r2SCAN+rVV10 shifted to the HSE06 gap gives C7H6BNO3 (P21/c, monoclinic) a RI at 589 nm (vibration direction 39° from a) of 1.63, a refractive index along the b axis at 589 nm of 1.90 and a principal refractive index at 589 nm (axis inclined 20° to c) of 1.97. r²SCAN gives SrCaZn2In2 (P-3m1, trigonal) a PDOS(EF) of strontium 4d orbitals per eV per atom of Sr of 0.39, a PDOS(EF) of calcium 3d orbitals per eV per atom of Ca of 0.28, a PDOS(EF) of zinc 3d orbitals per eV per atom of Zn of 0.007, a PDOS(EF) of indium 5s orbitals per eV per atom of In of 0.015 and a PDOS(EF) of indium 5p orbitals per eV per atom of In of 0.41. r2SCAN+rVV10 shifted to the HSE06 gap predicts that Cd3SeS2 (Fdd2, orthorhombic) has a computed onset–gap separation (E_onset − E_gap) of 0.03 eV, a direct absorption onset at α = 10 μm⁻¹ of 3.18 eV, an absorption coefficient at 589 nm from direct transitions of 3.6 per μm and an ideal solar cell efficiency for a 0.5 μm thick absorber with direct absorption only of 23.9 %. r²SCAN predicts that Li4HoEr3S8 (R-3m, rhombohedral) has an energy separation ΔE to the next valence band of 0.03 eV. r2SCAN+rVV10 gives BaYAgSe3 (P21/m) a bulk modulus of 47 GPa. r²SCAN gives Cu2MnSnSe2S2 (C2, monoclinic) a modulus of elasticity in shear of 23.6 GPa, an elastic modulus (E) of 63.3 GPa, a Poisson ratio of 0.34, a mass per unit volume of 4.95 g/cm^3, a hydrostatic bulk modulus of 66.1 GPa and an elastic anisotropy (universal index) of 0.92. HSE06 gives Rb2NaReO4 (I-4, tetragonal) a computed band-gap energy of 2.93 eV. r²SCAN predicts that TiNi4Zn3 (Pmma, orthorhombic) has a maximum ρλ over the transport axes of 31.9 ×10⁻¹⁶ Ω m². r²SCAN predicts that Rh3CuGa4 (I4/mmm, tetragonal) has a 450 nm reflectance of 44 %, a 550 nm reflectance of 47 %, a 633 nm reflectance of 55 % and a 650 nm reflectance of 56 %. r2SCAN+rVV10 predicts that ZnSbI (Cmcm, orthorhombic) has a hole effective mass along a of 0.12 m0, a hole eff. mass (b direction) of 1.1 m0 and a m*h,∥c of 1.6 m0. r²SCAN gives TaVO5 (P4/n, tetragonal) an EFG Vzz (Ta) of -13.5 ×10²¹ V/m², an EFG asymmetry parameter η at the Ta site of 0.00, a magnitude of e²qQ/h at the Ta site of 1038 MHz, a max. NQR freq. (Ta) of 223 MHz, an EFG Vzz (V) of 2.78 ×10²¹ V/m² and an EFG asymmetry parameter η at the V site of 0.00. r²SCAN predicts that RbIrCdIn2 (P4/mmm, tetragonal) has a Drude plasma frequency of 2.20 eV, an RMS Fermi velocity of 5.12 ×10⁵ m/s, a resistivity–mean free path product (ρλ) of 62.4 ×10⁻¹⁶ Ω m², a plasma frequency along the direction where it is lowest of 2.16 eV, a largest principal plasma frequency of 2.27 eV and an electrical resistivity times electron mean free path (ρ·λ) for transport along the best axis of 61.7 ×10⁻¹⁶ Ω m². r²SCAN gives Y3Fe2CoNi6 (R-3m, rhombohedral) an average Y Bader charge of 1.56 e, an average Fe Bader charge of 0.02 e, an average Co Bader charge of -0.59 e and an average Ni Bader charge of -0.69 e. r²SCAN predicts that Sc5SnS4 (I4/m, tetragonal) has an absorption cross section per unit volume of a small sphere in water from 400 to 700 nm of 21 μm²/μm³ and an absorption cross section per unit volume of a small sphere in water from 700 to 1350 nm of 15 μm²/μm³. r²SCAN gives MnRhAs6 (C2/m, monoclinic) a PDOS(EF) of manganese 3d orbitals per eV per atom of Mn of 0.90, a PDOS(EF) of rhodium 4d orbitals per eV per atom of Rh of 0.22, a PDOS(EF) of arsenic 4s orbitals per eV per atom of As of 0.035 and a PDOS(EF) of arsenic 4p orbitals per eV per atom of As of 0.16. r2SCAN shifted to the HSE06 gap gives KLu2CuS4 (Cmcm, orthorhombic) a refractive index along the a axis at 589 nm of 2.53, a refractive index along the b axis at 589 nm of 2.44 and a n (E ∥ c, λ = 589 nm) of 2.58.